First-principles data

Al2SiO5 glass, one triplet O2 molecule | rev-vdW-DF2 on r²SCAN+rVV10 geometries (remark: not checked against measurements; a learned potential made the glass; the search can miss sites where the gas takes an electron or reacts) | median E_a for permeation (highest transition state on the easiest route through the glass vs. the free gas, n = 5 cells): 2.40 eV
amorphous SiBCN with 8% H (modelled as Si28B24N54C8H10), one CH4 molecule | rev-vdW-DF2 on r²SCAN+rVV10 geometries (remark: not checked against measurements; the glass is a bond-switching model; for the intact gas, which may also react with the glass) | median E_a for permeation (highest transition state on the easiest route through the glass vs. the free gas, n = 5 cells): 2.09 eV
porous organosilicate glass (SiCOH) with two methyl groups to three Si (modelled as Si27C18O45H54), one Cl2 molecule | r²SCAN+rVV10 (remark: not checked against measurements; the glass is a bond-switching model; for the intact gas, which may also react with the glass; in some cells what the saddle joins is unconfirmed, or one of the path's saddles is unconfirmed, so the barrier may be too low, or the top is approximate, as no saddle converged, or a lower path may be missing, or the barrier is only a lower bound for its path) | median E_a for permeation (highest transition state on the easiest route through the glass vs. the free gas, n = 5 cells): -0.27 eV | E_top − E_gas for permeation, ZPE included (highest point of the easiest path through the glass above the free-gas level, 5-cell median): -0.26 eV | overall diffusion barrier along the optimal minimum-energy path (MEP) through the glass, referenced to the lowest-energy site (5-cell median): 0.18 eV | E_top − E_site for diffusion, ZPE included (highest point of the easiest path through the glass above the lowest-energy site, 5-cell median): 0.19 eV
organosilica glass (SiCOH) with equimolar CH3 and Si (model composition Si22C22O33H66), one NH3 molecule, in the limiting constriction of one cell, whose centre lies 1.51 Å from the nearest atom of the undistorted network, shortest contact 2.10 Å for H···H | r²SCAN on r²SCAN+rVV10 geometries (remark: not checked against measurements; the glass is a bond-switching model; one of the path's saddles is unconfirmed, so the barrier may be too low) | E_TS − E_gas for permeation (TS: highest point of the easiest path through the glass, gas: free-gas reference state): 0.13 eV | diffusion barrier (highest point on the lowest-barrier path through the glass, relative to the lowest-energy site): 0.33 eV
silicon oxycarbide (amorphous, 9 at% C, 0 at% H, model formula Si42C10O64), one CO2 molecule, single-cell bottleneck in a ring containing 9 silicon and 9 oxygen atoms, center-to-nearest-atom distance 2.43 Å in the pristine glass, closest approach 2.52 Å between C and O | r²SCAN+rVV10 (remark: not checked against measurements; the glass is a bond-switching model; for the intact gas, which may also react with the glass) | E_TS − E_gas for permeation (TS: highest point of the easiest path through the glass, gas: free-gas reference state): 0.14 eV | diffusion barrier (highest point on the lowest-barrier path through the glass, relative to the lowest-energy site): 0.65 eV | ZPE correction to the permeation barrier: 0.04 eV
amorphous Ta2O5, one H2 molecule, at one cell's bottleneck, in a ring of 8 Ta and 8 O atoms, centred 1.5 Å from the nearest atom of the undisturbed glass, closest contact H to O 1.86 Å | r²SCAN on r²SCAN+rVV10 geometries (remark: not checked against measurements; a learned potential made the glass; bonds of the glass change; a lower path may be missing; the top is approximate, as no saddle converged) | E_TS − E_gas for permeation (TS: highest point of the easiest path through the glass, gas: free-gas reference state): 1.17 eV | diffusion barrier (highest point on the lowest-barrier path through the glass, relative to the lowest-energy site): 1.14 eV
SiO2 glass, one triplet O2 molecule, at the limiting constriction of one model cell, a ring with 8 Si and 8 O, centered 2.06 Å from the closest atom of the gas-free glass, tightest contact O–O at 2.56 Å | r²SCAN on r²SCAN+rVV10 geometries (remark: not checked against measurements; a learned potential made the glass; the search can miss sites where the gas takes an electron or reacts) | E_TS − E_gas for permeation (TS: highest point of the easiest path through the glass, gas: free-gas reference state): 0.84 eV | diffusion barrier (highest point on the lowest-barrier path through the glass, relative to the lowest-energy site): 0.97 eV
amorphous Si4O5N2, one CO molecule, at one cell's bottleneck, in a ring of 7 Si, 1 N and 6 O atoms, centred 2 Å from the nearest atom of the undisturbed glass, closest contact C to N 2.20 Å | rev-vdW-DF2 on r²SCAN+rVV10 geometries (remark: not checked against measurements; a learned potential made the glass; for the intact gas, which may also react with the glass) | E_TS − E_gas for permeation (TS: highest point of the easiest path through the glass, gas: free-gas reference state): 2.57 eV | diffusion barrier (highest point on the lowest-barrier path through the glass, relative to the lowest-energy site): 2.64 eV
hydrogenated amorphous silicon nitride (SiN:H) with 20% H (modelled as Si44N62H26), one Ne atom, at one cell's bottleneck, in a ring of 6 Si and 6 N atoms, centred 1.66 Å from the nearest atom of the undisturbed glass, closest contact Ne to H 1.96 Å | PBE0-D3(BJ) on r²SCAN+rVV10 geometries (remark: not checked against measurements; the glass is a bond-switching model) | E_TS − E_gas for permeation (TS: highest point of the easiest path through the glass, gas: free-gas reference state): 1.89 eV | diffusion barrier (highest point on the lowest-barrier path through the glass, relative to the lowest-energy site): 1.81 eV
a-Si:H with 10 at.% H (H12Si108 model), one NH3 molecule, in the limiting constriction of one cell, whose centre lies 1.01 Å from the nearest atom of the undistorted network, shortest contact 1.89 Å for N···Si | rev-vdW-DF2 on r²SCAN+rVV10 geometries (remark: not checked against measurements; a learned potential made the glass; bonds of the glass change; for the intact gas, which may also react with the glass; the gas only turns or shifts at the saddle; the barrier is only a lower bound for its path; a lower path may be missing; the top is approximate, as no saddle converged) | E_TS − E_gas for permeation (TS: highest point of the easiest path through the glass, gas: free-gas reference state): 3.68 eV | diffusion barrier (highest point on the lowest-barrier path through the glass, relative to the lowest-energy site): 4.83 eV
a-C:H (36 at.% H, C96H54), one N2 molecule, in the limiting constriction of one cell, whose centre lies 1.81 Å from the nearest atom of the undistorted network, shortest contact 1.89 Å for N···H | PBE0-D3(BJ) on r²SCAN+rVV10 geometries (remark: not checked against measurements; the glass is a bond-switching model; for the intact gas, which may also react with the glass) | E_TS − E_gas for permeation (TS: highest point of the easiest path through the glass, gas: free-gas reference state): 1.19 eV | diffusion barrier (highest point on the lowest-barrier path through the glass, relative to the lowest-energy site): 1.45 eV
amorphous SiO2 with one OH group to six Si (modelled as Si36O75H6), one triplet O2 molecule | PBE0-D3(BJ) on r²SCAN+rVV10 geometries (remark: not checked against measurements; the glass is a bond-switching model; the search can miss sites where the gas takes an electron or reacts) | median E_a for permeation (highest transition state on the easiest route through the glass vs. the free gas, n = 5 cells): 0.84 eV | overall diffusion barrier along the optimal minimum-energy path (MEP) through the glass, referenced to the lowest-energy site (5-cell median): 1.04 eV
InGaZnO4 glass, one H2O molecule | PBE0-D3(BJ) on r²SCAN+rVV10 geometries (remark: not checked against measurements; a learned potential made the glass; for the intact gas, which may also react with the glass; may be too low, as a cell with no path isn't counted; in some cells the gas reacts beyond the saddle) | barrier to permeation (highest point of the easiest path through the glass, relative to the free gas, median from one cell): 2.73 eV | barrier to diffusion (highest point of the easiest path through the glass, relative to the lowest site, median from one cell): 2.99 eV
organosilicate glass (SiCOH) with CH2 as a quarter of its bridges (modelled as Si32C16O48H32), one HF molecule, at one cell's bottleneck, centred 2.26 Å from the nearest atom of the undisturbed glass, closest contact H to H 1.99 Å | r²SCAN+rVV10 (remark: not checked against measurements; the glass is a bond-switching model) | E_TS − E_gas for permeation (TS: highest point of the easiest path through the glass, gas: free-gas reference state): -0.30 eV | diffusion barrier (highest point on the lowest-barrier path through the glass, relative to the lowest-energy site): 0.35 eV | ZPE correction to the permeation barrier: 0.04 eV
amorphous SiOCN with 11% H (modelled as Si40O40N18C10H14), one HF molecule, at one cell's bottleneck, centred 2.16 Å from the nearest atom of the undisturbed glass, closest contact H to N 2.16 Å | r²SCAN+rVV10 (remark: not checked against measurements; the glass is a bond-switching model; for the intact gas, which may also react with the glass; the gas only turns or shifts at the saddle) | E_TS − E_gas for permeation (TS: highest point of the easiest path through the glass, gas: free-gas reference state): -0.03 eV | diffusion barrier (highest point on the lowest-barrier path through the glass, relative to the lowest-energy site): 0.75 eV | ZPE correction to the permeation barrier: 0.04 eV
Si3N4 glass, one Ne atom | rev-vdW-DF2 on r²SCAN+rVV10 geometries (remark: not checked against measurements; a learned potential made the glass; in some cells the top is approximate, as no saddle converged) | median E_a for permeation (highest transition state on the easiest route through the glass vs. the free gas, n = 5 cells): 4.39 eV | overall diffusion barrier along the optimal minimum-energy path (MEP) through the glass, referenced to the lowest-energy site (5-cell median): 3.96 eV